First-principles data

PBEsol on HSE06 geometries run on wurtzite AlN [P63mc], Re on Al's site, charge -1, spin 5/2, about C3v symmetry, nucleus: Al with 4 N at 1.85 to 1.90 Å, 3.02 Å from the atom with the most spin, mean of 9 alike finished: ²⁷Al nuclear quadrupole coupling constant (NQCC) = -3.56 MHz, net unpaired spin inside the atomic Voronoi polyhedron = 0.050 electrons
r²SCAN on HSE06 geometries run on α-Al2O3 [R-3c], C on Al's site next to Mg on Al's site, charge +2, spin 1, about C1 symmetry, nucleus: Al with 6 O at 1.79 to 2.01 Å, 3.3 Å from the atom with the most spin finished: ²⁷Al nuclear quadrupole coupling constant (NQCC) = -4.19 MHz, net unpaired spin inside the atomic Voronoi polyhedron = -0.008 electrons